First-principles data

compound	case	method	iridium-chlorine distance in the activated complex (bond being broken) [angstrom]	magnitude of the imaginary vibrational wavenumber at the saddle point, slab kept rigid [cm^-1]	net atomic Bader charges summed over the adsorbate in the transition state [e]	ZPE correction to Ea,fwd [eV]
the reaction IrCl(CO)3* → Ir(CO)3* + Cl* on Ir(111) precovered with 7.8 O per nm²	1.03 nm² cell	rev-vdW-DF2	3.47	44	-0.12	-0.02